At the r²SCAN with HSE06 band edges level, a silicon-on-aluminum substitution in aluminum titanium oxide Al$_{4}$TiO$_{8}$ (C2/m, No. 12) (4i site at (0.46, 0, 0.29)) (remark: further charges may be stable; Its formation energy is below zero at every Fermi level, so either the crystal takes up this defect in bulk, or a competing phase that would limit it isn't listed) shows a number of unpaired electrons in the +1 charge state of 0.00 and a number of unpaired electrons in the 0 charge state of 1.
At the r²SCAN with HSE06 band edges level, an aluminum-on-titanium substitution in titanium tin oxide TiSnO$_{4}$ (Cm, No. 8) (2a site at (0, 0, 0)) shows a number of unpaired electrons in the +1 charge state of 0.00, a number of unpaired electrons in the 0 charge state of 1 and a number of unpaired electrons in the -1 charge state of 0.00.